Q: What does r²SCAN molecular dynamics give for one impact of a neutral 15 eV Ar atom on reconstructed bare β-Si₃N₄(0001) (incidence angle 0° from the normal, aiming point displaced 0.1 Å from the centre of the widest gap between the outermost atoms, closest approach of the incident line 0.24 Å to N 1.7 Å down and 1.54 Å to Si 1.9 Å down from the top, substrate temperature 0 K) (remark: one trajectory, not a mean)?
A: The kinetic energy of all atoms neither sputtered nor reflected at the end of the run (206 fs) is 2.60 eV, the increase in potential energy at the end of the 206 fs run is 2.11 eV and the energy lost to the surrounding solid (modeled as damping) by the end of the simulation at 206 fs is 6.17 eV.

Task: estimate the r²SCAN molecular dynamics result for one impact of a neutral 25 eV F atom on Si(100)-(2×1) surface with all dimers doubly occupied by F (one per dimer atom) (θi = 0°, b = 1.31 Å from Si at −2.5 Å and 0.63 Å from Si at −3.9 Å relative to the top, T_slab = 0 K) (remark: the slab is thin for this impact; one trajectory, not a mean).
Answer: kinetic energy of all atoms neither sputtered nor reflected at the end of the run (552 fs) 2.55 eV, increase in potential energy at the end of the 552 fs run 9.37 eV and energy lost to the surrounding solid (modeled as damping) by the end of the simulation at 552 fs 7.69 eV

Q: What does r²SCAN molecular dynamics give for one impact of a neutral 50 eV Ar atom on α-quartz SiO₂(0001) with 9.7 geminal silanols per nm² after 9.7 OH per nm² were exchanged for Cl (normal incidence aimed 1.93 Å from Cl and 0.54 Å from O, these being 0.7 Å above and 1.4 Å below the top respectively, slab at 0 K) (remark: the slab is thin for this impact; one trajectory, not a mean)?
A: The kinetic energy of all atoms neither sputtered nor reflected at the end of the run (616 fs) is 3.04 eV, the increase in potential energy at the end of the 616 fs run is 13.14 eV and the energy lost to the surrounding solid (modeled as damping) by the end of the simulation at 616 fs is 34.08 eV.

Q: What does r²SCAN molecular dynamics give for one impact of a neutral 25 eV He atom on bare W(100) (incident along the normal, on a line that passes 1.86 Å from W at the top and 1.91 Å from W at the top, slab at 0 K) (remark: one trajectory, not a mean)?
A: The kinetic energy of all atoms neither sputtered nor reflected at the end of the run (281 fs) is 7.29 eV, the increase in potential energy at the end of the 281 fs run is 14.72 eV and the energy lost to the surrounding solid (modeled as damping) by the end of the simulation at 281 fs is 3.20 eV.